Simulation summary

Ca3Al2Si2 [Immm] | r2SCAN | rate of change of the top mode's frequency with pressure: 8.7 cm-1/GPa | Gruneisen parameter of the highest phonon mode: 1.04 | lowest mode Grüneisen parameter γi, excluding modes below 50 cm-1: 0.5 | modulus of volume elasticity: 51 GPa